* amorphous InGaZnO4 generated with a cooling rate of 3 K/ps, O atom (bonded to 1 In, 1 Ga and 1 Zn; 3.31 Å from the defect) at an O vacancy holding one H (charge -1; as H on metal; the missing O was bonded to 2 In, 1 Ga and 1 Zn; nearest metals In at 1.3 Å, In at 2.1 Å, Ga at 2.3 Å, Zn at 2.7 Å and Ga at 3.4 Å): HSE06 on r²SCAN geometries (remark: such values missed their lab check; a learned potential made the glass; metals trap two of the electrons, and in HSE06 such forms are almost never as stable as charge +1) ¹⁷O C_Q 4.42 MHz